compound & method & remark & result \\
\hline
Rh(001) on LaScO3(100) (orthorhombic perovskite structure) & r2SCAN+rVV10 & this method failed a lab check: a work of adhesion's change between two substrates & work of separation (WoS) 1.94 J/m2; Wad (capped at 2γ_metal) 1.94 J/m2; wetting angle θ 112 ° \\
F4̄3m gallium antimonide (110)/I4̄2m Cu₂CdSnTe₄ (001), coincidence cell 2 & r2SCAN+rVV10 & - & work of interfacial separation 0.321 J/m2; minimum interfacial distance 2.61 angstrom; dipole-induced potential shift at the interface -0.508 eV \\
calcium (001) coating on N-terminated ε-Fe2N-type ditantalum nitride (0001) & r2SCAN+rVV10 & - & work of separation (WoS) 2.17 J/m2; Wad (capped at 2γ_metal) 1.10 J/m2; wetting angle θ 0 °; film–substrate separation 1.67 angstrom \\
P4/mmm FeNi (001)/Fm3̄m magnesium sulfide (100) & r2SCAN+rVV10 & this method failed a lab check: work of separation & work of interfacial separation 1.38 J/m2 \\
P42/n Hf3Ge(110) on Fm-3m HfB12(100) & r2SCAN+rVV10 & - & work of interfacial separation 5.32 J/m2; minimum interfacial distance 2.23 angstrom; interfacial contact potential -0.869 eV \\
Pm-3m SrTiO3(100) on F-43m GaAs(100), fit 2 & r2SCAN+rVV10 & - & work of interfacial separation 1.32 J/m2; minimum interfacial distance 1.87 angstrom; dipole-induced potential shift at the interface -0.426 eV \\
Fd3̄m LaNi₂ (111)/P3̄m1 titanium ditelluride (0001) & r2SCAN+rVV10 & - & work of interfacial separation 1.59 J/m2; minimum interfacial distance 2.44 angstrom; interfacial contact potential -1.63 eV \\
P4₂/mnm germanium dioxide (101)/C2/c bismuth vanadate (111̄) & r2SCAN+rVV10 & - & work of interfacial separation 0.519 J/m2; minimum interfacial distance 1.87 angstrom; dipole-induced potential shift at the interface 1.49 eV \\
I4/mmm terbium oxytelluride (101)/P4₂/m La₂Pd₂O₅ (100) & r2SCAN+rVV10 & - & work of interfacial separation 1.61 J/m2; minimum interfacial distance 2.22 angstrom; dipole-induced potential shift at the interface -0.565 eV \\
I-42d CuBS2(101) on Fm-3m SrO(100) & r2SCAN+rVV10 & - & work of interfacial separation 0.923 J/m2; minimum interfacial distance 1.90 angstrom; dipole-induced potential shift at the interface 2.03 eV \\
P3̄m1 GST (0001)/I4̄2d silver aluminum sulfide (110) & r2SCAN+rVV10 & - & work of interfacial separation 0.217 J/m2; minimum interfacial distance 2.85 angstrom; dipole-induced potential shift at the interface -0.646 eV \\
I4̄2d silver aluminum sulfide (101)/I4̄2d silver gallium sulfide (101) & r2SCAN+rVV10 & - & work of interfacial separation 1.34 J/m2; minimum interfacial distance 2.25 angstrom; dipole-induced potential shift at the interface 0.456 eV \\
nickel (001) coating on baryte-type barium sulfate (001) & r2SCAN+rVV10 & this method failed a lab check: a work of adhesion's change between two substrates & work of separation (WoS) 0.670 J/m2; Wad (capped at 2γ_metal) 0.667 J/m2; wetting angle θ 140 ° \\
Fm-3m Al(111) on Pm-3m FeRh(111) & r2SCAN+rVV10 & - & work of interfacial separation 4.38 J/m2; minimum interfacial distance 2.39 angstrom; interfacial contact potential -0.589 eV \\
P6₃/mmc Nb₂AlC (0001)/P6₃/mmc manganese telluride (0001) & r2SCAN+rVV10 & this method failed a lab check: work of separation & work of interfacial separation 2.43 J/m2 \\
Fm3̄m Co₂MnGa (111)/Fm3̄m copper (111), coincidence cell 2 & r2SCAN+rVV10 & - & work of interfacial separation 3.53 J/m2; minimum interfacial distance 2.28 angstrom; interfacial contact potential -0.872 eV \\
P2₁/m titanium trisulfide (101)/Cmcm indium phosphate (010) & r2SCAN+rVV10 & - & work of interfacial separation 0.642 J/m2; minimum interfacial distance 1.95 angstrom; dipole-induced potential shift at the interface -1.64 eV \\
P6₃/mmc boron nitride (0001)/Pnma magnesium tetraboride (100) & r2SCAN+rVV10 & - & work of interfacial separation 0.388 J/m2; minimum interfacial distance 2.66 angstrom; dipole-induced potential shift at the interface -0.925 eV \\
Pbca ZnSb(001) on R-3m SnSb2Te4(0001) & r2SCAN+rVV10 & - & work of interfacial separation 0.228 J/m2; minimum interfacial distance 2.82 angstrom; dipole-induced potential shift at the interface 0.218 eV \\
P4/nmm zirconium monosulfide (001)/R3̄m RbLuSe₂ (0001) & r2SCAN+rVV10 & this method failed a lab check: work of separation & work of interfacial separation 0.256 J/m2 \\
P6₃/mmc titanium monoselenide (101̄0)/I4/mmm bismuth oxyselenide (112) & r2SCAN+rVV10 & this method failed a lab check: work of separation & work of interfacial separation 0.941 J/m2 \\
Fm3̄m indium monotelluride (100)/R3̄m copper gallium oxide (011̄2) & r2SCAN+rVV10 & this method failed a lab check: work of separation & work of interfacial separation 0.503 J/m2 \\
P6₃/mmc molybdenum ditelluride (0001)/Pnma barium chloride (001) & r2SCAN+rVV10 & - & work of interfacial separation 0.285 J/m2; minimum interfacial distance 3.54 angstrom; dipole-induced potential shift at the interface -0.0821 eV \\
Pnma strontium metatantalate (101)/Fm3̄m lead sulfide (111) & r2SCAN+rVV10 & - & work of interfacial separation 0.905 J/m2; minimum interfacial distance 2.52 angstrom; dipole-induced potential shift at the interface -1.03 eV \\